First-principles data

Compound  Space group  System  Theory  Remark  Result
atomic C adsorbed on Mo(110)  -  -  rev-vdW-DF2  this method missed its lab check  formation energy (against CH4(g) and H2(g)) 0.87 eV
RuO(cymene) adsorbed on Ru(10-15)  -  cymene: p-cymene  optB88-vdW//rev-vdW-DF2  the same calculation in rev-vdW-DF2 missed its lab check; a bond is so stretched that an adsorbate may be little more than its pieces  formation energy (against Ru(s), CH4(g), H2O(g) and H2(g)) 5.79 eV
single N2 molecule in an interstitial position in amorphous 2:1 Ga-Zn oxide  -  at a site beside a void where it rests at charge 0 as an N2 molecule, with N bonded to Zn at 2.32 Å, and N bonded to Zn at 2.35 Å, Zn at 2.45 Å, Fermi level at the conduction band minimum, against N2 gas  HSE  a learned potential made the glass; not checked against measurements; without dispersion; one site in one model; includes a lasting rearrangement of the glass  formation energy (charge 0) 1.30 eV
an O vacancy near the interface of amorphous Al2O3 on amorphous In3GaZn2O8  -  2.0 Å into the amorphous Al2O3 from interface 1, at a site bonded to 2 Al + 1 In, Fermi level at the VBM of amorphous In3GaZn2O8, against O2 molecules  r²SCAN  one site in one model; a nearby site is lower; a lower state of another sort isn't counted; a lower structure may be missing; not checked against measurements  formation energy (charge +2) 1.22 eV
interstitial O in amorphous In-Ga-Zn-O with an In:Ga:Zn atomic ratio of 2:1:3  -  at a site where it rests at charge 0 as a peroxide ion, with O bonded to In at 2.09 Å, In at 2.19 Å, and O bonded to In at 2.20 Å, Zn at 2.24 Å, Fermi level at the conduction band minimum, against ½O2  HSE06 (relaxed in HSE06)  a learned potential made the glass; not checked against measurements, and a related check on crystals missed; one site in one model  formation energy (charge 0) 0.98 eV; formation energy (charge -1) 0.18 eV; formation energy (charge -2) -0.94 eV
F dopant at the O site of amorphous In-Ga-O with cation ratio In:Ga = 2:1  -  O site with Ga–O = 1.90 Å and In–O = 2.03, 2.18 Å before defect formation, EF = E_CBM, chemical potentials from ½F2 and ½O2  HSE  a learned potential made the glass; not checked against measurements; one site in one model; includes a lasting rearrangement of the glass  formation energy (charge -1) 0.41 eV
SiHI2 adsorbed on the Si-terminated NbSi2(10-12) surface  -  -  rev-vdW-DF2  this method missed its lab check; some starts fell apart, so it may be short-lived  formation energy (against HI(g), SiH4(g) and H2(g)) -2.64 eV
an interstitial O2 molecule in amorphous In2O3  -  at a site beside a void where it rests at charge 0 as a triplet O2 molecule, with O bonded to no metal, and O bonded to no metal, Fermi level at the conduction band minimum, against O2 gas  r²SCAN  a learned potential made the glass; not checked against measurements, and a related check on crystals missed; without dispersion; one site in one model  formation energy (charge 0) 0.85 eV; formation energy (charge -1) 0.38 eV; formation energy (charge -2) 0.20 eV
Hf(N(CH3)2)Cp adsorbed on Si-terminated HfSi(210) (axes b < c < a)  -  -  rev-vdW-DF2  this method missed its lab check  formation energy (against Hf(s), CH4(g), NH3(g) and H2(g)) 4.35 eV
cyclo[CH2CH2CH2CH2CH2CH2CH2CH] adsorbed on Cu(111)  -  -  optB88-vdW//rev-vdW-DF2  the same calculation in rev-vdW-DF2 missed its lab check  formation energy (against CH4(g) and H2(g)) 5.97 eV
Mo((CH3)3CN)(NH3) adsorbed on Mo/N-terminated β-Mo2N(001)  -  -  r²SCAN+rVV10//rev-vdW-DF2  the same calculation in rev-vdW-DF2 missed its lab check  formation energy (against Mo(s), CH4(g), NH3(g) and H2(g)) 2.09 eV
atomic Ru adsorbed on Al-terminated RuAl(100) precovered with 7.4 Al per nm²  -  surface cell area 1.07 nm²  RPBE//rev-vdW-DF2  the same calculation in rev-vdW-DF2 missed its lab check on clean surfaces  formation energy (against Ru(s)) -0.05 eV; change in adsorption energy from the clean surface (positive if weaker) -1.16 eV
Pt(cyclo[CCHCHCHCH]) adsorbed on Si-terminated PtSi(011) (axes b < a < c)  -  -  optB88-vdW//rev-vdW-DF2  the same calculation in rev-vdW-DF2 missed its lab check  formation energy (against Pt(s), CH4(g) and H2(g)) 5.29 eV
O interstitial in amorphous InGaZnO4  -  at a site where it rests at charge 0 as a peroxide ion, with O bonded to Zn at 1.97 Å, Zn at 2.02 Å, In at 2.52 Å, and O bonded to Ga at 1.92 Å, In at 2.23 Å, Fermi level at the conduction band minimum, against ½O2  HSE  a learned potential made the glass; not checked against measurements, and a related check on crystals missed; one site in one model  formation energy (charge 0) 0.94 eV; formation energy (charge -2) -0.67 eV
ZrN  Fm-3m  neutral N vacancy  optB86b-vdW on r²SCAN geometries  not checked against measurements  formation energy (against N2) 3.50 eV
intact N2 molecule in the interstitial space of amorphous In–Ga–Zn oxide (In/Ga/Zn = 5/1/3)  -  next to a void, where at charge 0 it settles as molecular N2, both N atoms lacking metal bonds, Fermi level at the bottom of the conduction band, N2 gas as the reference state  HISS  a learned potential made the glass; not checked against measurements; without dispersion; one site in one model  formation energy (charge 0) 0.76 eV
Al(C2H5)Cp adsorbed on Al/Ir-terminated IrAl(110)  -  -  rev-vdW-DF2  this method missed its lab check  formation energy (against Al(s), CH4(g) and H2(g)) 3.98 eV
SiH3 adsorbed on the Si-terminated NiSi2(111) surface  -  -  rev-vdW-DF2  this method missed its lab check  formation energy (against SiH4(g) and H2(g)) -0.65 eV
Al(CH3CH(CH2)CH3)Cl* on Al/Rh-terminated RhAl(110)  -  -  RPBE//rev-vdW-DF2  the same calculation in rev-vdW-DF2 missed its lab check  formation energy (against Al(s), CH4(g), HCl(g) and H2(g)) 1.13 eV
O-site vacancy in 1:1 Ga:Zn amorphous oxide (cation atomic ratio)  -  site-averaged, EF at the CBM, relative to ½O2  HSE  a learned potential made the glass; not checked against measurements  formation energy (charge +2) 4.62 eV; formation energy (charge 0) 3.77 eV
N dopant at the O site of amorphous In-Ga-O with cation ratio In:Ga = 1:1  -  in place of an O atom that was bonded to Ga at 1.88 and 1.93 Å and In at 2.17 Å, Fermi level at the bottom of the conduction band, with 1/2 N2 and 1/2 O2 as references  DD-PBE0  a learned potential made the glass; not checked against measurements, and a related check on crystals missed; one site in one model  formation energy (charge +1) 5.77 eV; formation energy (charge -1) 3.76 eV
substitutional F at the O site in a-InGaZnO with In:Ga:Zn = 5:1:6  -  original O coordination: 2 In at 2.03 and 2.09 Å, 2 Zn at 2.05 and 2.44 Å, electron chemical potential at the CBM, referred to half a molecule each of F2 and O2  HSE06 (relaxed in HSE06)  a learned potential made the glass; not checked against measurements; one site in one model; in a larger cell the conduction band may take its electrons  formation energy (charge -1) 0.36 eV
CH3C(O)CHCHCHC* on Rh(211)  -  -  optB88-vdW//rev-vdW-DF2  the same calculation in rev-vdW-DF2 missed its lab check  formation energy (against CH4(g), H2O(g) and H2(g)) 4.51 eV
SiHCl2 adsorbed on Si-terminated TaSi2(10-12)  -  -  RPBE//rev-vdW-DF2  the same calculation in rev-vdW-DF2 missed its lab check; some starts fell apart, so it may be short-lived  formation energy (against HCl(g), SiH4(g) and H2(g)) -1.51 eV
interstitial O in amorphous In-Ga-Zn-O with an In:Ga:Zn atomic ratio of 3:1:2  -  at a site where it rests at charge 0 as a peroxide ion, with O bonded to Ga at 1.86 Å, In at 2.27 Å, and O bonded to Zn at 2.02 Å, In at 2.32 Å, Fermi level at the conduction band minimum, against ½O2  DD-PBE0  a learned potential made the glass; not checked against measurements, and a related check on crystals missed; a single hole may be bound too weakly; one site in one model  formation energy (charge -1) 0.35 eV
adsorbed cyclic CH2CH2CH2CH2CH on the CoSi2(110) surface exposing both Co and Si  -  -  RPBE//rev-vdW-DF2  the same calculation in rev-vdW-DF2 missed its lab check  formation energy (against CH4(g) and H2(g)) 4.92 eV
Ta(NH)Cl on N-terminated ε-TaN(10-11)  -  -  r²SCAN+rVV10//rev-vdW-DF2  the same calculation in rev-vdW-DF2 missed its lab check  formation energy (against Ta(s), HCl(g), NH3(g) and H2(g)) -3.52 eV
CHOH on Si-terminated tetragonal WSi2(112)  -  -  RPBE//rev-vdW-DF2  the same calculation in rev-vdW-DF2 missed its lab check; the surface itself rearranges  formation energy (against CH4(g), H2O(g) and H2(g)) 1.92 eV
CH3N adsorbed on the Al-terminated Al3Ti(110) surface  -  -  optB88-vdW//rev-vdW-DF2  the same calculation in rev-vdW-DF2 missed its lab check  formation energy (against CH4(g), NH3(g) and H2(g)) -0.28 eV
PH2* on Ir(111)  -  -  RPBE//rev-vdW-DF2  the same calculation in rev-vdW-DF2 missed its lab check  formation energy (against PH3(g) and H2(g)) -1.59 eV
intact O2 molecule in the interstitial space of amorphous In–Ga–Zn oxide (In/Ga/Zn = 1/1/2)  -  for EF at the CB minimum and a reservoir of O2 gas, at the edge of a void where it settles at charge 0 as triplet O2, one O having zero metal coordination and its partner attached to Zn at 2.46 Å  HSE  a learned potential made the glass; not checked against measurements, and a related check on crystals missed; without dispersion; one site in one model  formation energy (charge 0) 0.75 eV; formation energy (charge -1) 0.37 eV; formation energy (charge -2) 0.03 eV
CH3N(CH)CH2CH(CH3)O adsorbed on Ni(111)  -  -  RPBE//rev-vdW-DF2  the same calculation in rev-vdW-DF2 missed its lab check  formation energy (against CH4(g), NH3(g), H2O(g) and H2(g)) 6.85 eV